Simulation summary

Task: estimate the ωB97X-D3(BJ) result for gaseous SnH2Et2⁺ (doublet, cation of: diethyldihydridotin).
Answer: lowest Hirshfeld spin population on one ethyl ligand 0.05 and highest Hirshfeld spin population on one ethyl ligand 0.72